Computed values

CdPSe3 (R-3), S substituting for P, 25% S; r2SCAN+D3(BJ); lattice parameter along the a axis 6.567 Å; lattice constant c 19.83 Å; doped-site bond distance d_avg, averaged over the 4 nearest neighbours 2.357 Å; relative variation of the volume per atom -0.011 %
TaTiV2Si8 (C222); GGA-PBE; average distance between Ta and its 10 nearest neighbours 2.670 Å